Simulation summary

ωB97M-V//ωB97X-D3(BJ) predicts that gaseous SF4Cl (name: chlorotetrafluorosulfur) (remark: not checked against measurements) has an IE_v of 10.85 eV, a vertical electron affinity EA_v of 3.09 eV and a VDE of the anion of 4.92 eV. B2GP-PLYP-D3(BJ)//ωB97X-D3(BJ) gives bond scission in a free B2(OH)4 molecule to form HOBB(OH)2 and OH (parent molecule: tetrahydroxydiboron) (remark: not checked against measurements) a BDE at 0 K of 6.26 eV. PBEsol on rescaled r2SCAN geometries predicts that the bound P–vacancy pair, with the vacancy on the Ti site, in titanium aluminide (space group P4/mmm) (remark: not checked against measurements; run without spin, though r2SCAN would give the crystal moments) has a base-10 logarithm of the number of vacancies per host atom needed to bind half of the phosphorus atoms at 100 °C of -47.1, a base-10 logarithm of the number of vacancies per host atom needed to bind half of the phosphorus atoms at 400 °C of -27.1 and a base-10 logarithm of the number of vacancies per host atom needed to bind half of the phosphorus atoms at 800 °C of -17.8. r2SCAN+rVV10 with HSE06 band edges gives the point defect Zn_Sb in orthorhombic antimony selenide (space group Pnma) (substitutional on Wyckoff site 4c, surrounded by 6 selenium atoms at a mean 2.95 Å, atoms taken from and returned to the pure elements) (remark: not checked against measurements) a defect formation energy at mid-gap of -0.26 eV and a q minimizing the formation energy E_f(q) at EF = Eg/2 above the VBM of -1 e.